Simulation summary

ZrTiN2O (space group Cc), (010) surface, 10.8 Å film | PBEsol | IP 5.9 eV
Mg$_2$SSe (space group R3m), Sb$_\text{Mg}$ (next to 3 S and 1 Se), 1/14 substitution | LAK | total spin magnetic moment of the cell 1 μ_B | largest atomic spin magnetic moment 0.289 μ_B
SnSi$_5$C$_2$ (0 1 0) (space group Cm), 5.4-Å-thick slab | PBE | average distance from each atom to its closest neighbor 2.019 Å | film thickness t from the outermost nuclear positions 4.592 Å | shortest interatomic distance 1.781 Å
SiAl$_7$ (space group P4/mmm) | PBEsol (remark: doubtful) | near-Fermi-level density of states (DOS, window half-width ≈ 0.4 eV) 0.368 states/eV per atom
Zr2Ti2CN3 (space group R3m), neutral Ti vacancy (next to 6 N), 32-atom cell, from the pure elements | SevenNet-l3i5 (machine-learned potential) | energy of formation 3.6 eV
C15 CaAl$_2$ (space group Fd$\bar{3}$m), La$_\text{Ca}$, doped with 12.5% lanthanum | PBE | a-axis length 8.028 Å | ⟨d⟩ from the doped site to its 16 NNs 3.370 Å | relative variation of the volume per atom 0.633 %
Na$_3$LiH$_4$ (space group Pm$\bar{3}$m) | PW91 (remark: doubtful: the cell and its end members may not have kept one structure) | mixing energy relative to LiH and NaH in the Fm$\bar{3}$m structure 44.95 meV per atom
MgHgSeTe (11$\bar{2}$0) (space group P3m1), 4.4-Å-thick slab | HSEsol | IP 6.4 eV
Pb$_4$S$_2$TeSe (space group Fmm2) | r²SCAN | average bond length from Se to its 6 closest atoms 3.092 Å
InAlNSb (11$\bar{2}$0) (space group P3m1), 3.9-Å-thick slab | PET-OMAD-S (machine-learned potential) | surface energy σ 0.2 J/m^2
CdGePAs (space group R3m), (11-20) surface, 4.1 Å film | PBE (remark: doubtful: it includes the strain energy of another functional's geometry) | surface energy σ 0.3 J/m^2
NiCuAl$_3$ (11$\bar{2}$0) (space group P3m1), 8.1-Å-thick slab | PBE | near-Fermi-level density of states (DOS, window half-width ≈ 0.2 eV) 0.328 states/eV per atom